DFT results

When a (010)-oriented Ag3Cu4 surface (Cm, #8) (t_film = 4.1 Å) is calculated with r²SCAN, the nearest-neighbor distance averaged over all atoms is 2.499 Å, the slab thickness between the outermost nuclei is 3.129 Å and the shortest interatomic distance d_min is 2.337 Å.

When Pd substituting for Nb in Nb2AlC MAX phase (P63/mmc) (1 in 16) is calculated with r²SCAN, the a-axis length is 3.109 Å, the unit-cell edge length c is 13.88 Å, the average distance from the impurity site to the 3 nearest atoms is 2.411 Å and the relative change in mean atomic volume is -0.233 %.